Computed values

We ran HSE06 hybrid DFT on TiNb3Ga4 in Pmm2 and found that its formation energy is -0.4 eV per atom.

We ran rVV10 on Kr in #225 and found that its CBM effective mass is 0.42 m_0. Measurements on Kr (solid, Fm-3m) find an electron mass of 0.5 m_e (from Wannier series of methyl iodide impurity, impurity absorption spectra).